At the r2SCAN level, an In atom (bonded to 5 O and 1 H; to 6 O without the defect; 2.34 Å from the defect) at an O vacancy holding one H (charge +1; as H on metal; the missing O was bonded to 3 In and 1 Zn; nearest metals Zn at 1.8 Å, In at 2.2 Å, In at 2.3 Å, In at 2.5 Å and Zn at 3.0 Å) in non-crystalline InGaZnO$_{4}$ (remark: such values missed their lab check, which had only other elements; a learned potential made the glass) shows a quadrupole coupling C_Q of ¹¹⁵In of -222 MHz and a field-gradient asymmetry η of 0.24.